Crystal	Space group	Case	Theory	Density of states within about 0.4 eV of the Fermi energy [states/eV per atom]
SrAu3Ge	C2/m, No. 12	-	vdW-DF3-opt2	0.376
Y3Rh2AuIn3	P-62m	-	HSE06	0.503
Pd2Ag7	P-62m, No. 189	-	HSE06	0.230
LaNiCuGa	R3m, No. 160	gold-for-nickel substitution, 1 of 8 replaced	PBEsol	0.703